amorphous In-Ga-Zn oxide (In:Ga:Zn = 3:1:1), O atom (bonded to 2 In, 1 Ga and 1 Zn at 1.99 to 2.18 Å), defect-free, quenched sample 1; HSE06 on r2SCAN geometries (remark: such values missed their lab check; a learned potential made the glass); ¹⁷O QCC (C_Q) 2.52 MHz
low-density amorphous InGaZnO₄ (5.53 g/cm³), O atom (bonded to 1 In, 2 Ga and 1 Zn; 3.96 Å from the defect) at interstitial H (charge -1; as a hydroxyl; nearest metals Ga at 2.4 Å, Zn at 2.5 Å, Zn at 2.5 Å, Zn at 2.9 Å and Ga at 3.1 Å); LAK on r2SCAN geometries (remark: such values missed their lab check; a learned potential made the glass; it may ionize in a larger cell; metals trap two of the electrons, and in HSE06 such forms are almost never as stable as charge +1; includes a lasting rearrangement of the glass); ¹⁷O QCC (C_Q) 2.31 MHz
amorphous In-Ga mixed oxide with a molar In-to-Ga ratio of 2:1, O atom (neighbours Ga at 1.80 Å (which has 4 O), Ga at 1.81 Å (4 O); 1.99 Å from the defect) at an O vacancy (charge 0; the missing O was bonded to 2 In and 1 Ga; nearest metals In at 1.7 Å, In at 1.7 Å, Ga at 2.6 Å, Ga at 3.1 Å and Ga at 3.3 Å); LAK on r2SCAN geometries (remark: such values missed their lab check; a learned potential made the glass; it may ionize in a larger cell; the sign means little, as η is near 1); ¹⁷O QCC (C_Q) -4.06 MHz; electric-field-gradient (EFG) asymmetry η 0.89
amorphous Ga-Zn mixed oxide with a molar Ga-to-Zn ratio of 2:1, O atom (bonded to 1 Ga and 2 Zn; 3.32 Å from the defect) at an O vacancy (charge 0; the missing O was bonded to 2 Ga and 1 Zn; nearest metals Ga at 1.5 Å, Ga at 1.7 Å, Zn at 2.2 Å, Ga at 3.2 Å and Ga at 3.3 Å); HSE06 on r2SCAN geometries (remark: such values missed their lab check; a learned potential made the glass); ¹⁷O QCC (C_Q) 5.12 MHz
amorphous 10:1:1 indium-gallium-zinc oxide, O atom (bonded to 4 In; 2.97 Å from the defect) at an O vacancy holding one H (charge +1; as H on metal; the missing O was bonded to 4 In; nearest metals In at 2.1 Å, In at 2.2 Å, In at 2.3 Å, In at 2.6 Å and In at 3.5 Å); LAK on r2SCAN geometries (remark: such values missed their lab check; a learned potential made the glass); ¹⁷O QCC (C_Q) 1.93 MHz
amorphous In-Zn mixed oxide with a molar In-to-Zn ratio of 5:1, O atom (bonded to 3 In and 1 Zn; to 3 In without the defect; 2.46 Å from the defect) at interstitial H (charge -1; as H on metal; nearest metals In at 2.0 Å, In at 2.0 Å, In at 2.7 Å, In at 3.1 Å and In at 3.2 Å); LAK on r2SCAN geometries (remark: such values missed their lab check; a learned potential made the glass; usually not the lowest form at this charge; includes a lasting rearrangement of the glass); ¹⁷O QCC (C_Q) -2.38 MHz
amorphous 1:1:2 indium-gallium-zinc oxide, O atom (bonded to 2 Ga and 1 Zn at 1.84 to 2.02 Å), defect-free quenched configuration #4; LAK on r2SCAN geometries (remark: such values missed their lab check; a learned potential made the glass; the sign means little, as η is near 1); ¹⁷O QCC (C_Q) 4.17 MHz
amorphous In-Zn mixed oxide with a molar In-to-Zn ratio of 1:1, O atom (bonded to 4 In; 3.28 Å from the defect) at an O vacancy (charge +2; the missing O was bonded to 3 In and 1 Zn; nearest metals In at 2.1 Å, Zn at 2.5 Å, In at 2.6 Å, In at 2.6 Å and In at 3.5 Å); r2SCAN meta-GGA (remark: such values missed their lab check; a learned potential made the glass; includes a lasting rearrangement of the glass); ¹⁷O QCC (C_Q) -2.45 MHz; electric-field-gradient (EFG) asymmetry η 0.33
amorphous Ga-Zn mixed oxide with a molar Ga-to-Zn ratio of 1:2, O atom (neighbours Zn at 1.94 Å (which has 4 O), Zn at 2.03 Å (4 O), Ga at 2.08 Å (5 O), Zn at 2.17 Å (4 O); 3.08 Å from the defect) at an O vacancy holding one H (charge +1; as H on metal; the missing O was bonded to 2 Ga and 2 Zn; nearest metals Ga at 1.7 Å, Zn at 2.5 Å, Zn at 2.7 Å, Zn at 3.4 Å and Ga at 3.6 Å); LAK on r2SCAN geometries (remark: such values missed their lab check; a learned potential made the glass; includes a lasting rearrangement of the glass); ¹⁷O QCC (C_Q) -1.71 MHz; electric-field-gradient (EFG) asymmetry η 0.07
amorphous In-Ga mixed oxide with a molar In-to-Ga ratio of 1:1, O atom (bonded to 4 In at 2.09 to 2.27 Å), defect-free quenched configuration #4; r2SCAN meta-GGA (remark: such values missed their lab check; a learned potential made the glass); ¹⁷O QCC (C_Q) -2.20 MHz; electric-field-gradient (EFG) asymmetry η 0.87
amorphous In-Ga-Zn oxide (In:Ga:Zn = 2:1:2), O atom (bonded to 2 Ga and 1 Zn; 3.26 Å from the defect) at interstitial H (charge +1; as a hydroxyl; nearest metals Ga at 2.3 Å, Ga at 2.5 Å, Zn at 2.7 Å, Ga at 3.3 Å and In at 3.3 Å); LAK on r2SCAN geometries (remark: such values missed their lab check; a learned potential made the glass; includes a lasting rearrangement of the glass; the sign means little, as η is near 1); ¹⁷O QCC (C_Q) -3.98 MHz
In₂O₃ in the amorphous phase, O atom (bonded to 4 In; 3.88 Å from the defect) at interstitial H (charge +1; as a hydroxyl; nearest metals In at 2.5 Å, In at 2.6 Å, In at 2.7 Å, In at 2.7 Å and In at 2.7 Å); r2SCAN meta-GGA (remark: such values missed their lab check; a learned potential made the glass); ¹⁷O QCC (C_Q) 1.84 MHz; electric-field-gradient (EFG) asymmetry η 0.60